Crystal & Space group & System & Method & Isotropic ⁴⁷Ti hyperfine coupling a [MHz] & Axial ⁴⁷Ti hyperfine coupling b (A∥ = a + 2b) [MHz] & Quadrupole coupling eQVzz/h of ⁴⁷Ti [MHz] & Net spin on the atom (in its Voronoi cell) [electrons] \\
\hline
anatase TiO2 & I41/amd & Y on Ti's site next to Y on Ti's site, charge -1, spin 1/2, about C1 symmetry, nucleus: Ti with 6 O at 1.84 to 2.05 Å, 2.05 Å from the atom with the most spin & PBEsol on HSE06 geometries & 2.98 & -0.12 & 23.8 & -0.026 \\